Calculated properties

r2SCAN+rVV10 predicts that the band of the torsion of CH3 bonded to N (the 3rd highest in wavenumber of 3 such; one mode per cell) at the reacting site after the step SiMe2(NMe2)2 → SiMe2(NMe2)* + NMe2* on adsorbate-free (-111) face of monoclinic-phase HfO2 (supercell cross-section 1.3 nm²) (remark: such values missed their lab check in r2SCAN+rVV10; the product may have lower forms; less sure, as it couples to atoms that were held) has a harmonic vibrational frequency of 303 cm⁻¹.
r2SCAN+rVV10 predicts that the etch step Br2(g) → Br (held as an anion, near the surface but with no covalent bond to it) + Br (on the site's own Ge and its neighbour Ge), with the surface's Ge-Ge parted (the first reaction of Br2 near the Ge-Ge back bond of (*Ge)(*GeH)2GeBr) on Ge(110), with one H on each top Ge atom (1.36 nm² cell) has a ΔE_ZPE for the barrier measured from the adsorbed state of 0.00 eV, a ΔZPE of the transition state relative to the separated reactants of 0.02 eV, a zero-point vibrational energy correction to the adsorption energy before reaction of 0.01 eV and a ΔE_ZPE for the reaction, from isolated reactants to product of 0.02 eV.
binary-encounter-Bethe (BEB) theory on G0W0 levels//ωB97X-D3(BJ) predicts that gaseous IrClBr (name: bromochloroiridium) (remark: not checked against measurements) has a total electron-impact ionization cross section at 70 eV of 13.5 Å², a total electron-impact ionization cross section at 100 eV of 12.9 Å², a total electron-impact ionization cross section at 200 eV of 10.1 Å², a total electron-impact ionization cross section at 500 eV of 5.84 Å² and a total electron-impact ionization cross section at 1000 eV of 3.52 Å².
r2SCAN ΔSCF on r2SCAN+rVV10 geometries gives a C atom (in C8H23N2Si; bonded to 3 H and C; 3.9 Å above the adsorbate-free surface's top heavy atom; one of 2 alike) of reacted SiH2(NEt2)2 (turned into C8H23N2Si (with H from the slab, on Ru)) on Ru(0001) fully covered with fcc-site H (areal coverage of 0.63 per square nanometer) (remark: not checked against measurements; other products may be lower) an initial-state part of the C 1s shift (relative to C bonded to 3 H and C in gaseous SiH2(NEt2)2, after adding the adsorbate-free surface's work function) of 1.22 eV.
r2SCAN+rVV10 gives the etch step F2(g) → F (on a further Ge and a further Ge) + F (on the site's own Ge), with the surface's Ge-Ge and Ge-F parted, and Ge-F formed (the first reaction of F2 near the Ge-Ge back bond of (*Ge)(*Si)GeF2; once the site has reacted with 1 F2) on Si0.5Ge0.5(100)-(2×1):F (one F per dimer atom) (at a site with one Ge that starts bonded to F at 1.72, F at 1.78, Si at 2.40 and Ge at 2.43 Å, 1.22 nm² cell) (remark: not checked against measurements; one random arrangement of the alloy) a reactant adsorption energy (negative if bound) of -0.22 eV and an E_rxn (product minus isolated reactants) of -5.56 eV.
r2SCAN+rVV10 gives an unsupported (010) nanosheet comprising 6 cationic layers of orthorhombic Pca21-ZrO2 (polar axis c, 2×1 cell, bare, doped with 1 Al for Zr and 1 interstitial H per 54 Å² cell, dopants in the middle layers) (remark: not checked against measurements) an average effective coordination number of Al of 4.9, an average bond length around aluminum of 1.868 Å, an average atoms-in-molecules (AIM) charge on aluminum of 2.50 e, a shortest d(Al–H) of 2.19 Å and a mean per-bond change in bond vector at large distances from the dopants of 0.13 Å.
HSE06 on r2SCAN geometries gives a Ga atom (bonded to 5 O; to 4 O without the defect; 2.42 Å from the defect) at interstitial H (charge -1; as a hydroxyl; nearest metals Ga at 2.4 Å, In at 2.5 Å, In at 2.6 Å, Ga at 3.1 Å and In at 3.2 Å) in amorphous In-Ga-O with In:Ga = 1:1 (remark: such values missed their lab check; a learned potential made the glass; metals trap two of the electrons, and in HSE06 such forms are almost never as stable as charge +1; includes a lasting rearrangement of the glass) a ⁷¹Ga QCC (C_Q) of -14.4 MHz.
r2SCAN gives substitutional F at the O site in a-InGaZnO with In:Ga:Zn = 1:3:2 (on a threefold-coordinated O site with Ga (1.84, 1.85 Å) and Zn (1.99 Å) neighbors in the pristine host) (remark: a learned potential made the glass; not checked against measurements; one site in one model; it settled at another place or with other bonds) a Fermi level, counted upwards from the conduction band minimum, at which the ion takes two electrons and parts into a neutral O vacancy and a distant ion (charge +1) of 0.58 eV.
binary-encounter-Bethe (BEB) theory on G0W0 levels//ωB97X-D3(BJ) gives gaseous C2H2 (name: acetylene) (remark: not checked against measurements) a total electron-impact ionization cross section at 100 eV of 4.43 Å², a total electron-impact ionization cross section at 200 eV of 3.49 Å², a total electron-impact ionization cross section at 500 eV of 2.03 Å² and a total electron-impact ionization cross section at 1000 eV of 1.23 Å².
PBEsol ΔSCF on r2SCAN+rVV10 geometries gives a surface In atom (bonded to 5 O, and to F of the adsorbate; 1.7 Å below the adsorbate-free surface's top heavy atom) beside reacted HF (split into F (on In) and H (on O)) on hydroxylated (111)-oriented slab of bixbyite In2O3 with 3.4 bridged OH groups per nm² (areal coverage of 0.56 per square nanometer) (remark: its lab check passed, but had no case like this; its calibration, in a metal, may not carry over; other products may be lower) a BE(In 3d5/2) relative to E_vac of the surface prior to adsorption (single-line experimental calibration) of 448.60 eV.
ωB97X-D3(BJ) predicts that the transition structure for gas-phase silyl-group transfer between RhCl(PF3)2 and SiHCl3 to form Rh(SiCl3)(PF3)2 and HCl (spin multiplicity 1, reaction step 2/2) has a d(Rh–Cl) for the bond broken by the reaction of 2.45 Å, a Mayer bond order of the reaction's scissile Rh–Cl bond of 0.58, a d(H–Si) for the bond broken by the reaction of 3.41 Å, a Mayer bond order of the reaction's scissile H–Si bond of 0.00, a Rh–Si separation for the bond created by the reaction of 2.29 Å and a Mayer bond index of the Rh-Si bond that the reaction creates of 1.02.
HSE06 predicts that La on Zr's site next to Nb on Zr's site in monoclinic ZrO2 in P21/c (charge +1, spin 1/2, about C1 symmetry, nucleus: Zr with 7 O at 2.03 to 2.32 Å, 2.23 Å from the atom with the most spin) (remark: a lower, rearranged state exists) has a CQ(⁹¹Zr) of 26.3 MHz, a η_EFG of 0.76, a net unpaired spin inside the atomic Voronoi polyhedron of 0.004 electrons, a Ns↑ − Ns↓ in the atom's PAW sphere of 0.001 electrons, a p-orbital spin population in the atom's PAW sphere of 0.002 electrons and a d-projected spin magnetization within the atom's PAW sphere of 0.001 electrons.